Relaxed structures from a DFT study of these cases:
- cleavage on the (11-20) plane of Pd2Al3 (P-3m1); D513 structure
- the (11-20) surface of Pd2Al3 (P-3m1); D513 structure, cut between atomic planes 2.11 Å apart, with Pd and Al outermost on both sides

They can include metastable forms, forms that only their symmetry keeps from distorting, and reference structures, such as a clean host or a free molecule. Many lattices were held, and may come from another functional. Learned potentials proposed many of the starting structures, and made any amorphous part.

A slab (24 Al and 16 Pd atoms), relaxed in r2SCAN with the first 15 atoms held:
40
Lattice="5.1603 0 0 0 7.2991 0 0 0 29.4" pbc="T T F"
Al 0 0 12.571
Pd 0.811 2.433 12.571
Al 3.332 2.433 12.571
Al 1.828 4.866 12.571
Pd 4.349 4.866 12.571
Al 1.828 1.217 14.678
Pd 4.349 1.217 14.678
Al 0 3.65 14.678
Pd 0.811 6.083 14.678
Al 3.332 6.083 14.678
Al 0 0 16.785
Pd 0.811 2.433 16.785
Al 3.332 2.433 16.785
Al 1.828 4.866 16.785
Pd 4.349 4.866 16.785
Pd 4.392 1.263 6.318
Al 5.099 3.621 6.313
Al 1.895 1.042 6.433
Pd 0.705 6.07 6.358
Al 3.347 2.448 8.342
Al 1.839 4.924 8.301
Al 5.028 7.277 8.336
Pd 0.852 2.426 8.431
Pd 4.333 4.831 8.399
Al 1.834 1.202 10.473
Pd 4.341 1.212 10.471
Al 5.153 3.661 10.467
Pd 0.809 6.09 10.458
Al 3.323 6.071 10.464
Al 1.825 1.249 18.804
Al 3.342 6.052 18.796
Pd 4.345 1.188 18.944
Pd 0.823 6.117 18.898
Al 0.022 3.657 18.976
Pd 1.042 2.275 20.975
Al 3.536 2.637 20.991
Al 1.679 4.753 20.986
Pd 4.184 5.082 20.976
Al 0.101 7.296 21.218
Al 2.68 0.037 21.277

A slab (24 Al and 16 Pd atoms), relaxed in r2SCAN with the first 15 atoms held:
40
Lattice="5.1603 0 0 0 7.2991 0 0 0 29.4" pbc="T T F"
Al 0 0 12.571
Pd 0.811 2.433 12.571
Al 3.332 2.433 12.571
Al 1.828 4.866 12.571
Pd 4.349 4.866 12.571
Al 1.828 1.217 14.678
Pd 4.349 1.217 14.678
Al 0 3.65 14.678
Pd 0.811 6.083 14.678
Al 3.332 6.083 14.678
Al 0 0 16.785
Pd 0.811 2.433 16.785
Al 3.332 2.433 16.785
Al 1.828 4.866 16.785
Pd 4.349 4.866 16.785
Al 1.782 1.117 6.439
Pd 4.299 1.187 6.393
Pd 0.861 6.112 6.393
Al 3.379 6.182 6.439
Al 3.35 2.465 8.348
Al 1.81 4.835 8.348
Al 0 0 8.401
Pd 0.822 2.458 8.355
Pd 4.338 4.842 8.355
Al 1.824 1.239 10.43
Al 3.336 6.06 10.43
Pd 4.34 1.213 10.489
Al 0 3.65 10.456
Pd 0.82 6.086 10.489
Al 1.817 1.197 18.884
Pd 4.341 1.213 18.867
Al 0 3.65 18.927
Pd 0.82 6.086 18.867
Al 3.343 6.102 18.884
Al 3.298 2.45 20.903
Al 1.862 4.849 20.903
Pd 0.772 2.378 21.029
Pd 4.389 4.922 21.029
Al 0 0 21.054
Al 0 3.65 22.941

A slab (24 Al and 16 Pd atoms), relaxed in r2SCAN with the first 15 atoms held:
40
Lattice="5.1603 0 0 0 7.2991 0 0 0 29.4" pbc="T T F"
Al 0 0 12.571
Pd 0.811 2.433 12.571
Al 3.332 2.433 12.571
Al 1.828 4.866 12.571
Pd 4.349 4.866 12.571
Al 1.828 1.217 14.678
Pd 4.349 1.217 14.678
Al 0 3.65 14.678
Pd 0.811 6.083 14.678
Al 3.332 6.083 14.678
Al 0 0 16.785
Pd 0.811 2.433 16.785
Al 3.332 2.433 16.785
Al 1.828 4.866 16.785
Pd 4.349 4.866 16.785
Al 1.775 1.12 6.438
Pd 4.293 1.193 6.393
Pd 0.859 6.114 6.392
Al 3.377 6.188 6.439
Al 1.809 4.841 8.349
Al 5.158 0.002 8.401
Pd 0.819 2.465 8.353
Al 3.345 2.464 8.351
Pd 4.335 4.84 8.354
Al 1.818 1.236 10.43
Al 3.338 6.066 10.43
Pd 4.335 1.214 10.486
Al 5.159 3.651 10.46
Pd 0.821 6.087 10.486
Al 1.823 1.243 18.811
Al 3.343 6.052 18.805
Pd 4.343 1.192 18.94
Pd 0.823 6.105 18.892
Al 0.023 3.652 18.98
Pd 1.038 2.274 20.988
Al 3.534 2.631 20.998
Al 1.681 4.753 20.994
Pd 4.189 5.075 20.986
Al 0.102 7.292 21.192
Al 2.682 0.036 21.293

A slab (24 Al and 16 Pd atoms), relaxed in r2SCAN with the first 10 atoms held:
40
Lattice="5.1603 0 0 0 7.2991 0 0 0 27.2" pbc="T T F"
Al 0 0.001 12.571
Pd 0.812 2.434 12.571
Al 3.332 2.434 12.571
Al 1.829 4.867 12.571
Pd 4.349 4.867 12.571
Al 1.829 1.217 14.678
Pd 4.349 1.217 14.678
Al 0 3.65 14.678
Pd 0.812 6.083 14.678
Al 3.332 6.083 14.678
Al 5.158 3.65 6.233
Al 1.821 1.148 6.311
Pd 4.368 1.241 6.316
Pd 0.787 6.061 6.316
Al 3.334 6.153 6.312
Al 5.158 0 8.342
Al 3.337 2.423 8.328
Al 1.82 4.879 8.329
Pd 0.823 2.454 8.405
Pd 4.333 4.846 8.405
Al 1.834 1.224 10.465
Pd 4.347 1.208 10.462
Al 0.001 3.651 10.472
Pd 0.817 6.093 10.462
Al 3.327 6.08 10.466
Al 0 0 16.778
Pd 0.814 2.442 16.787
Al 3.327 2.427 16.784
Al 1.834 4.87 16.783
Pd 4.344 4.857 16.787
Pd 4.338 1.197 18.844
Pd 0.828 6.104 18.845
Al 1.824 1.228 18.921
Al 0.003 3.65 18.907
Al 3.341 6.071 18.921
Pd 0.793 2.409 20.933
Al 3.34 2.503 20.938
Al 1.827 4.797 20.937
Pd 4.374 4.889 20.933
Al 0.003 0 21.016
